Computed values

formula	system	functional	remark	dissociation energy at 0 K [eV]
removal of H2O from gaseous BCl(OH2) to leave BCl	-	r2SCAN-D4//ωB97X-D3(BJ)	not checked against measurements	0.12
removal of SH from gaseous Sb(SH)3 to leave Sb(SH)2	-	CCSD(T)//ωB97X-D3(BJ)	not checked against measurements	2.52
reaction SbCl(g) → Sb(g) + Cl(g)	-	r2SCAN-D4//ωB97X-D3(BJ)	not checked against measurements	3.22
the gas-phase dissociation InF3(C2H4) → InF2(C2H4) + F	-	ωB97M-V//ωB97X-D3(BJ)	not checked against measurements	4.68
gas-phase dissociation nPr → C2H5 + CH2	parent molecule: propyl radical	ωB97M-V//ωB97X-D3(BJ)	not checked against measurements	4.19
removal of NH2 from gaseous GeF(NH2)2 to leave GeF(NH2)	-	ωB97M-V//ωB97X-D3(BJ)	not checked against measurements	1.30
gas-phase dissociation GaMe(tBu) → Ga(tBu) + CH3	-	ωB97M-V//ωB97X-D3(BJ)	not checked against measurements	1.45
gas-phase dissociation TiCl3(NHtBu) → TiCl3 + NHtBu	-	B2GP-PLYP-D3(BJ)//ωB97X-D3(BJ)	not checked against measurements	3.61
gas-phase dissociation Rh(hfac)(C2H4) → Rh(hfac) + C2H4	hfac: hexafluoroacetylacetonato	B2GP-PLYP-D3(BJ)//ωB97X-D3(BJ)	not checked against measurements; a ground state's spin is unsure	1.91
reaction TiFCl3(g) → TiFCl2(g) + Cl(g)	-	PBE0-D3(BJ)//ωB97X-D3(BJ)	not checked against measurements	3.83
gas-phase dissociation PH2(OMe) → PH2 + OCH3	-	r2SCAN-D4//ωB97X-D3(BJ)	not checked against measurements	3.05
gas-phase dissociation MoCl3(OiPr) → MoCl2(OiPr) + Cl	-	PBE0-D3(BJ)//ωB97X-D3(BJ)	not checked against measurements	3.43
reaction InBr(g) → In(g) + Br(g)	-	r2SCAN-D4//ωB97X-D3(BJ)	not checked against measurements	3.94
reaction CCl2BrI(g) → CClBrI(g) + Cl(g)	-	CCSD(T)//ωB97X-D3(BJ)	not checked against measurements	2.86
gas-phase dissociation Si(CH2Ph)F3 → Si(CH2Ph)F2 + F	-	B2GP-PLYP-D3(BJ)//ωB97X-D3(BJ)	not checked against measurements	6.95
the gas-phase dissociation Rh(acac)(chd) → Rh(acac) + chd	acac: acetylacetonato, chd: 1,3-cyclohexadiene	r2SCAN-D4//ωB97X-D3(BJ)	not checked against measurements; a ground state's spin is unsure	3.49
the gas-phase dissociation Ir(hfac)(CO) → Ir(hfac) + CO	hfac: hexafluoroacetylacetonato	ωB97M-V//ωB97X-D3(BJ)	not checked against measurements	2.80
gas-phase dissociation AlCl2(NHtBu) → AlCl2 + NHtBu	-	r2SCAN-D4//ωB97X-D3(BJ)	not checked against measurements	4.01
removal of CO from gaseous IrBr(CO)2 to leave IrBr(CO)	-	B2GP-PLYP-D3(BJ)//ωB97X-D3(BJ)	not checked against measurements; includes a large, rough spin-orbit shift	2.83
the gas-phase dissociation Al(CF3)Cl → AlCl + CF3	-	r2SCAN-D4//ωB97X-D3(BJ)	not checked against measurements	1.40
reaction SnBr(g) → Sn(g) + Br(g)	-	B2GP-PLYP-D3(BJ)//ωB97X-D3(BJ)	not checked against measurements; an atom's spin-orbit lowering may be too small	3.38
reaction GeHCl(g) → GeH(g) + Cl(g)	-	B2GP-PLYP-D3(BJ)//ωB97X-D3(BJ)	not checked against measurements	4.00
gas-phase dissociation SiMe2Cl → SiMeCl + CH3	-	r2SCAN-D4//ωB97X-D3(BJ)	not checked against measurements	2.51
gas-phase dissociation ZnMeEt → ZnEt + CH3	-	B2GP-PLYP-D3(BJ)//ωB97X-D3(BJ)	not checked against measurements	3.01
gas-phase dissociation ScH(OMe)2 → Sc(OMe)2 + H	-	PBE0-D3(BJ)//ωB97X-D3(BJ)	not checked against measurements	2.91
the gas-phase dissociation Fe(CO)(NO)2 → Fe(CO)(NO) + NO	-	r2SCAN-D4//ωB97X-D3(BJ)	not checked against measurements	2.55
reaction TiF3(NH2)(g) → TiF2(NH2)(g) + F(g)	-	CCSD(T)//ωB97X-D3(BJ)	not checked against measurements	5.84
gas-phase dissociation Si(nPr)(OMe) → Si(OMe) + nPr	-	r2SCAN-D4//ωB97X-D3(BJ)	not checked against measurements	2.71
gas-phase dissociation Hf(NMe2)3(OEt) → Hf(NMe2)3 + OEt	-	ωB97M-V//ωB97X-D3(BJ)	not checked against measurements; a structure keeps a stray imaginary mode	5.29
reaction TeBr2(g) → TeBr(g) + Br(g)	-	r2SCAN-D4//ωB97X-D3(BJ)	not checked against measurements	2.09
removal of CF3 from gaseous Se(CF3)2 to leave Se(CF3)	-	PBE0-D3(BJ)//ωB97X-D3(BJ)	not checked against measurements	2.59
gas-phase dissociation InMe(SMe) → InMe + SMe	-	B2GP-PLYP-D3(BJ)//ωB97X-D3(BJ)	not checked against measurements	1.55